HISS predicts that cobalt at the iridium position (Co(Ir)) (4-fold site) in orthorhombic Y₂Ir₃PdGa₄ (C222) (1/9 substitution) has a D(E) averaged from about 0.4 eV below to about 0.4 eV above EF of 0.393 states/eV per atom.

hybrid DFT (HSE06) predicts that a neutral Al vacancy in Pt8PdAl2 (P-1) (33-atom cell) has a D(E) averaged from about 0.4 eV below to about 0.4 eV above EF of 0.537 states/eV per atom.

DFT (r2SCAN) gives Ta substituting for Fe in Fe3Ge (Pm-3m) (1 in 24) a D(E) averaged from about 0.4 eV below to about 0.4 eV above EF of 0.444 states/eV per atom, a spin polarisation near the Fermi level of -9.71 %, a cell spin magnetic moment of 59.88 μ_B and a highest spin moment of any atom of 2.829 μ_B.

MS1 gives a neutral ruthenium vacancy (V(Ru)) (14-fold site) in rhombohedral TiRu₄NiAl₂ (R3̄m) (32-atom simulation cell) a D(E) averaged from about 0.4 eV below to about 0.4 eV above EF of 0.607 states/eV per atom.

SOGGA gives hexagonal BaPt₄Al₆ (P6̄m2) a D(E) averaged from about 0.4 eV below to about 0.4 eV above EF of 0.368 states/eV per atom.

WC predicts that cubic Ti₃AuH₃ (Pm3̄n) has a D(E) averaged from about 0.4 eV below to about 0.4 eV above EF of 0.564 states/eV per atom.

r2SCAN+D3(BJ) gives hexagonal Pt₃In₂ (P6₃/mmc) a D(E) averaged from about 0.4 eV below to about 0.4 eV above EF of 0.215 states/eV per atom.

DFT (PBEsol) predicts that a neutral palladium vacancy (V(Pd)) (next to 4 Pd and 8 Pt) in monoclinic IrPt₄Pd₃ (C2/m) (32-atom simulation cell) has a D(E) averaged from about 0.4 eV below to about 0.4 eV above EF of 1.421 states/eV per atom.

mBEEF gives a neutral hafnium vacancy (Vac(Hf)) in cubic ordered Hf₀.₅Zr₀.₅V₂ (F4̄3m) (24-atom simulation cell) a D(E) averaged from about 0.4 eV below to about 0.4 eV above EF of 1.352 states/eV per atom.

DFT (r2SCAN) gives cesium at the radium position (Cs(Ra)) in cubic Ra₂SrPtO₆ (Fm3̄m) (1/8 substitution) a D(E) averaged from about 0.4 eV below to about 0.4 eV above EF of 0.684 states/eV per atom.

DFT (r2SCAN) predicts that a neutral interstitial oxygen atom (Oᵢ) in monoclinic HfTa₅W₆ (C2/m) (24-atom simulation cell) has a D(E) averaged from about 0.4 eV below to about 0.4 eV above EF of 0.666 states/eV per atom.

DFT (r2SCAN) predicts that a neutral tungsten vacancy (V(W)) (next to 3 Mo and 5 W) in monoclinic TaW₄Mo (P2₁/m) (24-atom simulation cell) has a D(E) averaged from about 0.4 eV below to about 0.4 eV above EF of 0.570 states/eV per atom.

DFT (PBEsol) gives antimony at the chromium position (Sb(Cr)) in tetragonal Nb₆MoCr (I4/mmm) (1/4 substitution) a D(E) averaged from about 0.4 eV below to about 0.4 eV above EF of 1.024 states/eV per atom.

r2SCAN+SOC predicts that calcium at the lanthanum position (Ca(La)) (6-fold site) in tetragonal La₃Al₂ (P4/mbm) (1/18 substitution) has a D(E) averaged from about 0.4 eV below to about 0.4 eV above EF of 1.102 states/eV per atom.

DFT (PBEsol) predicts that bismuth at the tin position (Bi(Sn)) (next to 1 Ge and 3 Sn) in trigonal Sn₅Ge₇ (P3) (1/15 substitution) has a D(E) averaged from about 0.4 eV below to about 0.4 eV above EF of 0.210 states/eV per atom.

DFT (PBEsol) gives Ti₅C₃Si₂ MAX phase a D(E) averaged from about 0.4 eV below to about 0.4 eV above EF of 0.323 states/eV per atom.

hybrid DFT (HSE06) predicts that tantalum at the hafnium position (Ta(Hf)) in tetragonal Hf₂ZrNi (P4/mmm) (1/16 substitution) has a D(E) averaged from about 0.4 eV below to about 0.4 eV above EF of 0.761 states/eV per atom.

DFT (r2SCAN) predicts that triclinic RuPtNi₂Si₈ (P1̄) has a D(E) averaged from about 0.4 eV below to about 0.4 eV above EF of 0.224 states/eV per atom.

HISS gives rhenium at the aluminum position (Re(Al)) (site 2 of 2) in D022 vanadium trialuminide (1/27 substitution) a D(E) averaged from about 0.4 eV below to about 0.4 eV above EF of 0.253 states/eV per atom.

DFT (LDA) predicts that 1T-titanium diselenide has a D(E) averaged from about 0.4 eV below to about 0.4 eV above EF of 0.357 states/eV per atom.

hybrid DFT (HSE06) gives lutetium at the scandium position (Lu(Sc)) (8-fold site) in rhombohedral Sc₄PtZn₂Ga (R3̄m) (1/16 substitution) a D(E) averaged from about 0.4 eV below to about 0.4 eV above EF of 0.388 states/eV per atom.

r2SCAN+rVV10 gives Ni substituting for Cu in Hf2CuAs4 (P-4m2) (1 in 4) a D(E) averaged from about 0.4 eV below to about 0.4 eV above EF of 0.243 states/eV per atom.

HISS predicts that a neutral zinc vacancy (V(Zn)) in trigonal ZnC (P3̄m1) (36-atom simulation cell) has a D(E) averaged from about 0.4 eV below to about 0.4 eV above EF of 0.131 states/eV per atom.

r2SCAN+rVV10 gives γ-molybdenum monocarbide a D(E) averaged from about 0.4 eV below to about 0.4 eV above EF of 0.207 states/eV per atom.

DFT (PBEsol) gives antimony at the phosphorus position (Sb(P)) in tetragonal FeCoPd₂P₂ (P4̄m2) (1/8 substitution) a D(E) averaged from about 0.4 eV below to about 0.4 eV above EF of 0.681 states/eV per atom.

DFT (r2SCAN) gives a neutral barium vacancy (V(Ba)) (18-fold site) in hexagonal Ba₃In₃Ga₂ (P6₃/mmc) (32-atom simulation cell) a D(E) averaged from about 0.4 eV below to about 0.4 eV above EF of 0.527 states/eV per atom.

r2SCAN+SOC gives theta-TaN (P-6m2) a D(E) averaged from about 0.4 eV below to about 0.4 eV above EF of 0.030 states/eV per atom.

DFT (PBEsol) gives monoclinic Mo₃Cu₄Al₄ (Cm) a D(E) averaged from about 0.4 eV below to about 0.4 eV above EF of 0.528 states/eV per atom.

DFT (PBEsol) predicts that a neutral interstitial carbon atom (Cᵢ) in tetragonal Y₄SnBi₂ (I4̄2d) (28-atom simulation cell) has a D(E) averaged from about 0.4 eV below to about 0.4 eV above EF of 0.708 states/eV per atom.

DFT (r2SCAN) gives lanthanum at the zirconium position (La(Zr)) in tetragonal dizirconium silicide (I4/mcm) (1/16 substitution) a D(E) averaged from about 0.4 eV below to about 0.4 eV above EF of 0.609 states/eV per atom.

DFT (LDA) predicts that a neutral copper vacancy (V(Cu)) in cubic MgTiCu₄ (F4̄3m) (24-atom simulation cell) has a D(E) averaged from about 0.4 eV below to about 0.4 eV above EF of 0.704 states/eV per atom.

DFT (PBEsol) gives BaMg2PtSi (I4mm) a D(E) averaged from about 0.4 eV below to about 0.4 eV above EF of 0.448 states/eV per atom.